Computed values

c-In₂O₃, complex of C incorporated on the O sublattice and C incorporated on the O sublattice (C_O–C_O), charge state +4, C1 symmetry
functional: PBEsol at r²SCAN's lattice
remark: further local modes may be missing
average interatomic distance between the defect's C nearest to O and its 2 neighbouring O atoms: 1.338 Å
C–C bond length at the defect: 1.388 Å

amorphous Al2O3 with 7.2 OH per nm², reaction [C4H10O3Si]H* + MoO2Cl2 → [C4H10O3Si]MoO2Cl* + HCl at a full inhibitor layer of butyltrihydroxysilane (bound by Si(nBu)(OH)3 + OH* → SiC4H11O3* + H2O; 3.6 per nm²), less one molecule per cell,, 1.11 nm² cell, gas at 10 Pa
functional: transition-state theory on r²SCAN+rVV10
remark: not checked against measurements; an unconfirmed saddle; one patch of a glass that a learned potential made; the reference layer relaxed to a lower form; the separated products may be too high; the slab has a lower form; with estimated vibrations
log10 of net reaction events per site per second at 250 °C, disregarding competing reactions: -1.2
log10 of net reaction events per site per second at 400 °C, disregarding competing reactions: -1.0
log10 of net reaction events per site per second at 550 °C, disregarding competing reactions: -0.8

pristine GaAs(110), C atom (in C3H9Si; bonded to 3 H and Si; one of 3 alike) of the adsorbed product of the step SiMe3(NMe2) → SiMe3* + NMe2*, adsorption density 0.74 nm⁻²
functional: r²SCAN ΔSCF on r²SCAN+rVV10 geometries
remark: its lab check passed, but had no case like this; the product may have lower forms
C 1s binding energy (referenced to the vacuum level of the adsorbate-free surface, calibrated to one measured line): 288.98 eV

gas-phase reaction Y(OMe)3 → Y(OMe)2 + OMe
functional: a collision-limit estimate on PBE0-D3(BJ)
remark: not checked against measurements
upper-limit estimate of log10(k∞ / s⁻¹) at T = 200 °C: -30.3
upper-limit estimate of log10(k∞ / s⁻¹) at T = 300 °C: -21.9
upper-limit estimate of log10(k∞ / s⁻¹) at T = 400 °C: -16.0

(010) 180° DW in polar Pca21-phase Hf₀.₁₂₅Zr₀.₈₇₅O₂, tetragonal pattern in antiphase across the wall, in-register polar layers, local Pbca (space group 61) arrangement, 168-site random-alloy model, one configuration only
functional: r²SCAN+rVV10
mean bond length dav of Zr away from the domain wall: 2.160 Å
mean bond length dav of Hf away from the domain wall: 2.147 Å
mean bond distance around Zr atoms at the domain wall: 2.158 Å
mean bond distance around Hf atoms at the domain wall: 2.144 Å

one added water molecule (whole or as two hydroxyls) in amorphous In-Zn oxide (In:Zn = 1:3), at a site beside a void where it rests at charge 0 as two hydroxyls, with O bonded to Zn at 2.01 Å, Zn at 2.04 Å, Zn at 2.06 Å, and O bonded to Zn at 2.04 Å, Zn at 2.08 Å, Zn at 2.09 Å, Fermi level at the conduction band minimum, against water vapour
functional: r²SCAN
remark: a learned potential made the glass; not checked against measurements, and a related check on crystals missed; without dispersion; one site in one model
formation energy at charge 0: -1.57 eV

OH-terminated m-HfO₂(001) (7.6 bridging OH nm⁻²), N atom (in C8H25HfN4; bonded to H, 2 C and Hf; donating an H bond to O) of reacted Hf(NMe2)4 (turned into C8H25HfN4 (with H from the slab, on Hf and O)), adsorption density 0.95 nm⁻²
functional: PBEsol ΔSCF on r²SCAN+rVV10 geometries
remark: not checked against measurements; other products may be lower
shift of the nitrogen 1s binding energy from that of nitrogen bonded to 2 C and one Hf in tetrakis(dimethylamino)hafnium vapour: 1.58 eV

B-doped 3C-SiC (F-43m) with 6.25% of the C sites substituted (3.0×10²¹ cm⁻³), without spin-orbit coupling, periodic arrangement of neutral dopant atoms, undoped bulk r2SCAN cell dimensions
functional: LAK on r²SCAN geometries
remark: not checked against measurements
distance of the Fermi level below the top of the valence band when as many holes are added to the undoped host's rigid bands: 0.267 eV
rigid-band density of states at the Fermi level of the undoped host at the same hole concentration: 1.6e+22 per eV per cm³

amorphous indium zinc oxide with an atomic In:Zn ratio of 1:5, O atom (bonded to 2 In and 1 Zn; 3.14 Å from the defect) at an O vacancy holding two H (charge +2; as one H on metal and a hydroxyl; the missing O was bonded to 3 In; nearest metals In at 2.1 Å, In at 2.2 Å, In at 2.9 Å, Zn at 3.5 Å and In at 3.6 Å)
functional: HSE06 on r²SCAN geometries
remark: such values missed their lab check; a learned potential made the glass
¹⁷O C_Q: 5.58 MHz

rhombohedral Li₂BaMg₂Ge₂ (space group R-3m), r2SCAN-relaxed structure
functional: HSE06 + Boltzmann transport with a constant relaxation time
remark: the same calculation in r2SCAN missed its lab check on Hall coefficients for a constant mean free path; its Fermi surface is small, so slight doping could change this greatly
normal Hall coefficient at 295 K (low field along a, negative for n-type conduction): -366 ×10⁻¹⁰ m³/C
RH (ordinary, B → 0, B ∥ c, T = 295 K, negative if electron-like): 673 ×10⁻¹⁰ m³/C
direction-averaged ordinary low-field Hall coefficient RH at 295 K (negative for electrons): -19.9 ×10⁻¹⁰ m³/C

amorphous indium gallium oxide with an atomic In:Ga ratio of 1:1, In atom (bonded to 5 O; 2.67 Å from the defect) at interstitial H (charge +1; as a hydroxyl; nearest metals Ga at 2.4 Å, In at 2.7 Å, Ga at 2.8 Å, In at 2.9 Å and In at 3.1 Å)
functional: r²SCAN
remark: not checked against measurements; a learned potential made the glass; includes a lasting rearrangement of the glass; without the cell's charged background, about 0.2 eV higher per unit of positive charge; with the core hole its sign may differ
ΔEB(In 1s, initial state) with respect to the pristine-film In average: 0.57 eV
In 1s BE shift (initial state only, same atom, defective minus pristine): 0.33 eV

amorphous WO₃ with 4.1 × 10¹⁴ OH/cm² (model of W native oxide), reaction O-H* + Hf(NMe2)4 → O-Hf(NMe2)3* + HNMe2 (Hf(NMe2)4 = tetrakis(dimethylamido)hafnium) at a full inhibitor layer of (dimethylamino)trimethylsilane (bound by SiMe3(NMe2) + H* → SiC3H9* + C2H7N; 2.7 per nm²), less one molecule per cell,, surface cell area 1.46 nm², p = 10 Pa
functional: transition-state theory on rev-vdW-DF2//r²SCAN+rVV10
remark: not checked against measurements; from a constrained structure, not a true saddle; may be too low, as electrons probably enter the slab's coarsely sampled conduction band; one patch of a glass that a learned potential made; the top may be a constrained point on the way into the layer; with estimated vibrations
log10 of net reaction events per site per second at 150 °C, disregarding competing reactions: -17.6
log10 of net reaction events per site per second at 250 °C, disregarding competing reactions: -15.3
log10 of net reaction events per site per second at 350 °C, disregarding competing reactions: -13.8